DFT results

r2SCAN+rVV10 gives CdDyKTe₃ (Cmcm, no. 63) a V/N of 33.6 Å³ per atom.

DFT (r2SCAN) gives ScTaN2 (P63/mmc) a V/N of 10.7 Å³ per atom.